Computed values

Task: estimate the HSE result for AgNiRhF6 (P42nm).
Answer: calculated band-gap energy 2.9 eV